Task: estimate the optB88-vdW//r2SCAN+rVV10 result for the reaction Mo(C6H6)2 → Mo(C6H6)* + C6H6 on a-MoO3 surface (4.1 OH nm⁻²) representing the native oxide of molybdenum (1.46 nm² surface unit cell) (remark: not checked against measurements; a structure isn't fully relaxed; one patch of a glass that a learned potential made; other bonds change too).
Answer: overall energy change of reaction from isolated reactants to isolated products -1.40 eV

Task: estimate the optB88-vdW//r2SCAN+rVV10 result for the reaction GaMe3 → GaMe2* + Me* (GaMe3 = trimethylgallium) at a full inhibitor layer of aniline (bound by aniline → C6H6N* + ½ H2; 4.5 per nm²) on bare TiN(100) surface (1.78 nm² surface unit cell) (remark: not checked against measurements).
Answer: E(adsorbed products) − E(separated reactants) 1.34 eV

Q: What does rev-vdW-DF2//r2SCAN+rVV10 give for an inhibitor layer of (dimethylamino)dimethyl(octyl)silane (bound by SiMe2(nOct)(NMe2) + H* → SiC10H23* + C2H7N) on amorphous HfO2 with 6.7 OH per nm² (1.19 nm² cell) (remark: r2SCAN+rVV10 missed its lab check on layers' densities and losses; one patch of a glass that a learned potential made; sensitive to the site; this layer may not form)?
A: The saturation density of molecules, until sites are exhausted or further molecules bind over 1.0 eV more weakly than the first is 3.3 molecules per nm².

Q: What does r2SCAN+rVV10 give for the reaction SiH2(NEt2)2 → SiH(NEt2)2* + H* (SiH2(NEt2)2 = bis(diethylamino)silane) at a full inhibitor layer of butanethiol (bound by BuSH → C4H9S* + ½ H2; 5.7 per nm²), less one molecule per cell, on Ru (0001), bare (1.57 nm² surface unit cell) (remark: an unconfirmed saddle)?
A: The Si–H distance between the reacting atoms in the transition state is 2.10 Å and the H–Ru distance between the reacting atoms in the transition state is 1.63 Å.

Task: estimate the transition-state theory on r2SCAN+rVV10 result for the reaction [C8H17O3P]H* + Hf(NMe2)4 → [C8H17O3P]Hf(NMe2)3* + HNMe2 (Hf(NMe2)4 = tetrakis(dimethylamido)hafnium) at a full inhibitor layer of octylphosphonic acid (bound by OctPO3H2 → PC8H18O3* + ½ H2; 5.4 per nm²), less one molecule per cell, on bare Cu(111) (1.48 nm² cell, gas at 10 Pa) (remark: not checked against measurements; from a constrained structure, not a true saddle; the reference layer relaxed to a lower form; with estimated vibrations).
Answer: Arrhenius activation energy at 250 °C, relative to the adsorbed state 3.97 eV, base-10 logarithm of the Arrhenius A factor for reaction from the adsorbed precursor state in s⁻¹ at 250 °C 9.9, log k (base 10, k in s⁻¹) for the surface reaction from the adsorbed state at 250 °C -28.4 and log10 of the reactive sticking coefficient at 250 °C -43.4

Task: estimate the transition-state theory on rev-vdW-DF2//r2SCAN+rVV10 result for the reaction C4H9S* + H2 → BuSH + H* at a full inhibitor layer of butanethiol (bound by BuSH + OH* → C4H9S* + H2O; 3.8 per nm²) on native-oxide model for ruthenium consisting of a disordered RuO2 layer on Ru(0001) with 3.8 OH per square nanometre (supercell area 1.57 nm², p_gas = 10 Pa) (remark: r2SCAN+rVV10 missed its lab check on layers' densities and losses; a structure isn't fully relaxed; its electronic state is in doubt; one patch of a glass that a learned potential made; other bonds change too).
Answer: log10 of the back-reaction rate constant in s⁻¹ at 250 °C 5.4, Arrhenius-form activation energy for release of the gaseous product from the surface at 250 °C 1.68 eV and base-10 logarithm of the product desorption rate constant in s⁻¹ at 250 °C 2.9

Task: estimate the transition-state theory on rev-vdW-DF2//r2SCAN+rVV10 result for MoCl5 adsorbed on a full inhibitor layer of pyridine (bound by pyridine → C5H4N* + ½ H2; 5.2 per nm²) on bare TaN(100), cubic phase, distorted (supercell area 1.54 nm², p_gas = 10 Pa) (remark: not checked against measurements; each molecule is taken to wait as the bound ion; the adsorbed precursor is ionized, so this holds only at about one per cell; the ideal slab's distortion is peculiar to this cell; the reference layer relaxed to a lower form; with estimated vibrations).
Answer: log10 of the equilibrium site occupancy (fraction of sites) by the intact molecule at 400 °C, neglecting reactions 0.0

Q: What does transition-state theory on optB88-vdW//r2SCAN+rVV10 give for the reaction C3H9Si* → CH3* + C2H6Si* at a full inhibitor layer of chlorotrimethylsilane (bound by SiMe3Cl → SiC3H9* + Cl*; 2.0 per nm²) on bare W(110) (1.48 nm² cell) (remark: r2SCAN+rVV10 missed its lab check on layers' densities and losses; the products may lie far above their lowest places; with estimated vibrations)?
A: The log10 of the back-reaction rate constant in s⁻¹ at 250 °C is 11.2.

Q: What does transition-state theory on r2SCAN+rVV10 give for the reaction Ru(EtCp)2 → C14H17Ru* + H* (by C-H scission; Ru(EtCp)2 = bis(ethylcyclopentadienyl)ruthenium) at a full inhibitor layer of bis(dimethylamino)dimethylsilane (bound by SiMe2(NMe2)2 → SiC6H17N2* + ½ H2; 0.7 per nm²) on Co (0001), bare (supercell area 1.47 nm², p_gas = 10 Pa) (remark: not checked against measurements; the inhibitors move aside, over an unknown barrier; with estimated vibrations)?
A: The Arrhenius activation energy at 250 °C, relative to the adsorbed state is 0.19 eV, the base-10 logarithm of the Arrhenius A factor for reaction from the adsorbed precursor state in s⁻¹ at 250 °C is 13.1 and the log k (base 10, k in s⁻¹) for the surface reaction from the adsorbed state at 250 °C is 11.3.

Q: What does transition-state theory on r2SCAN+rVV10 give for the reaction O-H* + Ru(EtCp)(dmpd) → O-Ru(dmpd)* + EtCpH (Ru(EtCp)(dmpd) = (2,4-dimethylpentadienyl)(ethylcyclopentadienyl)ruthenium) on hydroxylated monoclinic ZrO2(-111), with 4.5 bridging OH per nm² (1.33 nm² cell, gas at 10 Pa) (remark: this method missed its lab check on sticking probabilities; crowded by its periodic images)?
A: The base-10 logarithm of the Arrhenius A factor for reaction from the adsorbed precursor state in s⁻¹ at 250 °C is 13.1 and the log k (base 10, k in s⁻¹) for the surface reaction from the adsorbed state at 250 °C is -2.2.

Task: estimate the HSE06-D3(BJ)//r2SCAN+rVV10 result for Mo(CO)6 adsorbed on Si(100)-(2×1), with one NH2 and one H on each dimer, and every NH2 on the same side of the row (1.18 nm² cell) (remark: not checked against measurements).
Answer: adsorption energy of the intact molecule, negative when bound -0.60 eV

Task: estimate the transition-state theory on optB88-vdW//r2SCAN+rVV10 result for the reaction [C12H28NSi]* + Mo(CO)6 → [C12H28NSi]Mo(CO)5* + CO at a full inhibitor layer of (dimethylamino)dimethyl(octyl)silane (bound by SiMe2(nOct)(NMe2) → SiC12H28N* + ½ H2; 2.6 per nm²) on Mo (110), bare (supercell area 1.54 nm², p_gas = 10 Pa) (remark: not checked against measurements; from a constrained structure, not a true saddle; its electronic state is in doubt; with estimated vibrations).
Answer: lg(r_net / s⁻¹) per site, competing pathways excluded, T = 150 °C -13.6, lg(r_net / s⁻¹) per site, competing pathways excluded, T = 250 °C -11.7 and lg(r_net / s⁻¹) per site, competing pathways excluded, T = 350 °C -10.3

Q: What does transition-state theory on optB88-vdW//r2SCAN+rVV10 give for the reaction Hf(NMe2)4 → C8H23HfN4* + H* (by C-H scission; Hf(NMe2)4 = tetrakis(dimethylamido)hafnium) at a full inhibitor layer of trimethoxy(propyl)silane (bound by Si(nPr)(OMe)3 → SiC5H13O2* + CH3O*; 1.3 per nm²) on clean (001) surface of C54-type TiSi2 (supercell area 1.57 nm², p_gas = 10 Pa) (remark: not checked against measurements; an unconfirmed saddle; the slab has a lower form; with estimated vibrations)?
A: The Arrhenius activation energy at 250 °C, relative to the adsorbed state is 0.88 eV, the log k (base 10, k in s⁻¹) for the surface reaction from the adsorbed state at 250 °C is -0.4, the log10 of the back-reaction rate constant in s⁻¹ at 250 °C is 12.0 and the log10 of the reactive sticking coefficient at 250 °C is -10.8.

Q: What does transition-state theory on optB88-vdW//r2SCAN+rVV10 give for the reaction MoCl5 → MoCl4* + Cl* at a full inhibitor layer of octylphosphonic acid (bound by OctPO3H2 → OctPO3H2*; 4.5 per nm²) on OH-terminated amorphous Al2O3 (7.2 OH nm⁻²) (supercell area 1.11 nm², p_gas = 10 Pa) (remark: not checked against measurements; from a constrained structure, not a true saddle; one patch of a glass that a learned potential made; the final products' energy is unknown; the reference layer relaxed to a lower form; the slab has a lower form; with estimated vibrations)?
A: The lg(r_net / s⁻¹) per site, competing pathways excluded, T = 250 °C is -45.2, the lg(r_net / s⁻¹) per site, competing pathways excluded, T = 400 °C is -35.6 and the lg(r_net / s⁻¹) per site, competing pathways excluded, T = 550 °C is -29.6.

Task: estimate the transition-state theory on ωB97M-V//r2SCAN+rVV10 result for the reaction C8H18O3P* + H2O → OctPO3H2 + OH* at a full inhibitor layer of octylphosphonic acid (bound by OctPO3H2 + OH* → PC8H18O3* + H2O; 4.1 per nm²) on OH-terminated amorphous SiO2 (4.1 OH nm⁻²) (supercell area 1.45 nm², p_gas = 10 Pa) (remark: r2SCAN+rVV10 missed its lab check on layers' densities and losses; a higher saddle may lie on the way; no saddle was found; one patch of a glass that a learned potential made; the reference surface relaxed to a lower form; the slab has a lower form).
Answer: log10 of the reactive sticking coefficient at 250 °C -7.2

Q: What does HSE06-D3(BJ)//r2SCAN+rVV10 give for the reaction Mo(C6H6)2 → Mo(C6H6)* + C6H6 on OH-terminated amorphous TiO2 (4.1 OH nm⁻²) (1.46 nm² surface unit cell) (remark: not checked against measurements; its electronic state is in doubt; one patch of a glass that a learned potential made)?
A: The desorption energy of the gaseous by-product is 0.73 eV.